According to HSE06 on r2SCAN geometries, an O atom (bonded to 1 In and 2 Ga; 3.26 Å from the defect) at interstitial H (charge +1; as a hydroxyl; nearest metals Ga at 2.5 Å, In at 2.6 Å, In at 2.8 Å, Zn at 2.8 Å and Ga at 2.8 Å) in am-InGaZnO4 (remark: such values missed their lab check; a learned potential made the glass) has a ¹⁷O NMR quadrupolar coupling parameter C_Q of -3.60 MHz.

At the HSE06 on r2SCAN geometries level, an O atom (bonded to 3 In and 1 Zn; 3.64 Å from the defect) at interstitial H (charge +1; as a hydroxyl; nearest metals In at 2.5 Å, In at 2.7 Å, Zn at 2.7 Å, In at 2.9 Å and In at 3.1 Å) in a-InGaZnO (In:Ga:Zn = 10:1:1) (remark: such values missed their lab check; a learned potential made the glass) shows a ¹⁷O NMR quadrupolar coupling parameter C_Q of -3.26 MHz.

According to r2SCAN with semicore states, an O atom (bonded to 1 In and 3 Zn at 1.88 to 2.32 Å) in a-InGaZnO (In:Ga:Zn = 5:1:6) (pristine structure from quench run 1) (remark: such values missed their lab check; a learned potential made the glass) has a ¹⁷O NMR quadrupolar coupling parameter C_Q of 3.57 MHz.

According to r2SCAN, an O atom (bonded to 2 In and 2 Zn; 3.51 Å from the defect) at an O vacancy (charge 0; the missing O was bonded to 3 In and 1 Zn; nearest metals In at 1.7 Å, In at 1.9 Å, Zn at 2.2 Å, In at 2.7 Å and In at 3.5 Å) in a-InGaZnO (In:Ga:Zn = 5:1:3) (remark: such values missed their lab check; a learned potential made the glass) has a ¹⁷O NMR quadrupolar coupling parameter C_Q of -3.37 MHz and an EFG tensor asymmetry of 0.81.

According to HSE06 on r2SCAN geometries, an O atom (bonded to 3 In and 1 Ga at 1.83 to 2.38 Å) in amorphous oxide of In and Ga in the atomic ratio 3:1 (pristine structure from quench run 2) (remark: such values missed their lab check; a learned potential made the glass) has a ¹⁷O NMR quadrupolar coupling parameter C_Q of -2.71 MHz.

According to r2SCAN, an O atom (bonded to 1 In, 1 Ga and 1 Zn; to 2 In and 1 Zn without the defect; 3.89 Å from the defect) at an O vacancy holding one H (charge -1; as H on metal; the missing O was bonded to 1 In, 1 Ga and 1 Zn; nearest metals Zn at 1.9 Å, In at 2.2 Å, Ga at 2.4 Å, Ga at 3.0 Å and Ga at 3.4 Å) in a-InGaZnO (In:Ga:Zn = 2:1:1) (remark: such values missed their lab check; a learned potential made the glass; metals trap two of the electrons, and in HSE06 such forms are almost never as stable as charge +1; includes a lasting rearrangement of the glass) has a ¹⁷O NMR quadrupolar coupling parameter C_Q of 4.24 MHz and an EFG tensor asymmetry of 0.73.

At the HSE06 on r2SCAN geometries level, an O atom (bonded to 1 Ga and 2 Zn at 1.83 to 1.97 Å) in amorphous In-Ga-Zn oxide (In:Ga:Zn = 1:1:2) (defect-free, quenched sample 2) (remark: such values missed their lab check; a learned potential made the glass) shows a ¹⁷O NMR quadrupolar coupling parameter C_Q of 5.38 MHz.

According to HSE06 on r2SCAN geometries, an O atom (bonded to 4 Zn at 1.89 to 2.08 Å) in a-InGaZnO (In:Ga:Zn = 1:1:4) (pristine structure from quench run 2) (remark: such values missed their lab check; a learned potential made the glass) has a ¹⁷O NMR quadrupolar coupling parameter C_Q of -0.98 MHz.

At the r2SCAN level, an O atom (bonded to 2 Ga and 2 Zn; 2.81 Å from the defect) at interstitial H (charge -1; as a hydroxyl; nearest metals Zn at 2.4 Å, In at 2.7 Å, In at 2.8 Å, Ga at 2.9 Å and In at 3.1 Å) in a-InGaZnO (In:Ga:Zn = 2:2:1) (remark: such values missed their lab check; a learned potential made the glass; metals trap two of the electrons, and in HSE06 such forms are almost never as stable as charge +1) shows a ¹⁷O NMR quadrupolar coupling parameter C_Q of 3.39 MHz and an EFG tensor asymmetry of 0.74.

According to r2SCAN, an O atom (bonded to 2 In and 1 Ga; 2.56 Å from the defect) at interstitial H (charge -1; as H on metal; nearest metals Ga at 1.6 Å, Ga at 2.0 Å, Ga at 2.8 Å, In at 3.2 Å and In at 3.2 Å) in amorphous oxide of In and Ga in the atomic ratio 1:1 (remark: such values missed their lab check; a learned potential made the glass; usually not the lowest form at this charge) has a ¹⁷O NMR quadrupolar coupling parameter C_Q of 5.45 MHz and an EFG tensor asymmetry of 0.21.

According to HSE06 on r2SCAN geometries, an O atom (bonded to 3 Ga; to 4 Ga without the defect; 3.75 Å from the defect) at an O vacancy holding two H (charge 0; as two H on metals; the missing O was bonded to 3 Ga; nearest metals Ga at 1.6 Å, Ga at 2.2 Å, Ga at 3.1 Å, Zn at 3.2 Å and Ga at 3.3 Å) in amorphous oxide of Ga and Zn in the atomic ratio 2:1 (remark: such values missed their lab check; a learned potential made the glass) has a ¹⁷O NMR quadrupolar coupling parameter C_Q of 4.75 MHz.

According to HSE06 on r2SCAN geometries, an O atom (bonded to 1 In and 3 Zn; 2.93 Å from the defect) at an O vacancy (charge +2; the missing O was bonded to 4 Zn; nearest metals Zn at 1.7 Å, Zn at 2.1 Å, Zn at 2.9 Å, Zn at 2.9 Å and Zn at 3.0 Å) in amorphous oxide of In and Zn in the atomic ratio 1:5 (remark: such values missed their lab check; a learned potential made the glass) has a ¹⁷O NMR quadrupolar coupling parameter C_Q of 1.65 MHz.